DFT results

Formula, System, Functional, Remark, Initial-state chemical shift of the O 1s binding energy from its mean in the defect-free film [eV], Initial-state oxygen 1s core-electron binding energy minus that of the same atom without the defect [eV]
InGaZnO4 with an amorphous structure, "O atom (bonded to 1 In and 2 Zn; to 1 In and 3 Zn without the defect; 3.24 Å from the defect) at an O vacancy (charge +2; the missing O was bonded to 2 Ga and 1 Zn; nearest metals Zn at 1.6 Å, Ga at 2.3 Å, Ga at 2.3 Å, Ga at 2.6 Å and Ga at 3.2 Å)", r2SCAN, "not checked against measurements; a learned potential made the glass; without the cell's charged background, about 0.2 eV higher per unit of positive charge; with the core hole its sign may differ", -0.36, -0.29